DFT results

transition-state theory on HSE06-D3(BJ)//r2SCAN+rVV10 predicts that the etch step (*O)3Si(SH) + HF(g) + H2O(g) → (*O)3SiF + H2O(g) + H2S(g) (HF replacing SH, with H2O as the proton's relay) on α-cristobalite SiO2(101) with 4.9 single silanols per nm² (1.63 nm² cell) (remark: r2SCAN+rVV10 missed its lab check on barriers) has a log10 of the rate constant of crossing the barrier in s⁻¹ (from the adsorbed state, 25 °C) of -10.4, a log10 of the rate constant of crossing the barrier in s⁻¹ (from the adsorbed state, 250 °C) of -1.2 and a log10 of the rate constant of crossing the barrier in s⁻¹ (from the adsorbed state, 600 °C) of 3.7. transition-state theory on HSE06-D3(BJ)//r2SCAN+rVV10 predicts that the reaction Ge2H6(g) → Ge2H5* + H* (dissociative adsorption) at the two atoms of one dimer (bare Si and bare Si) on 2×1-reconstructed Si(001), otherwise H-terminated (slab model with a 2.36 nm² lateral cell) (remark: r2SCAN+rVV10 missed its lab check on barriers) has a log10 of the rate constant of crossing the barrier in s⁻¹ (from the adsorbed state, 800 °C) of 11.3 and a log10 of the rate constant of crossing the barrier in s⁻¹ (from the adsorbed state, 1000 °C) of 11.5. transition-state theory on HSE06-D3(BJ)//r2SCAN+rVV10 gives the reaction Si2H6(g) → SiH3* + SiH3* (dissociative adsorption) at the two atoms of one dimer (bare Ge and bare Ge) on 2×1-reconstructed Si(001), otherwise H-terminated (slab model with a 2.36 nm² lateral cell) (remark: r2SCAN+rVV10 missed its lab check on barriers) a log10 of the rate constant of crossing the barrier in s⁻¹ (from the adsorbed state, 800 °C) of 8.5 and a log10 of the rate constant of crossing the barrier in s⁻¹ (from the adsorbed state, 1000 °C) of 9.0.